When amorphous germanium-tellurium-selenium (19 at.% Ge, 44 at.% Te and 37 at.% Se) is calculated with r2SCAN with HSE06's shift (remark: a learned potential made the glass), the n at 1550 nm is 3.245. When amorphous Al77B23 oxide is calculated with r²SCAN (remark: a learned potential made the glass), the static dielectric constant is 6.89. We ran r2SCAN+rVV10 on amorphous Hf25.9La12.2O45.1N16.7 (remark: a learned potential made the glass) and found that its density (d) is 8.355 g/cm³, its Young's modulus (Y) is 117 GPa, its average number of nearest neighbors per cation is 6.08, its mean bond distance is 2.250 Å and its energy of formation is -3.15 eV atom⁻¹. We ran r2SCAN+rVV10 on amorphous germanium-arsenic-selenium (35 at.% Ge, 34 at.% As and 31 at.% Se) (remark: a learned potential made the glass) and found that its density (d) is 4.752 g/cm³, its Young's modulus (Y) is 33.3 GPa, its average number of nearest neighbors per atom is 3.03, its mean bond distance is 2.459 Å and its energy of formation is -0.0259 eV atom⁻¹.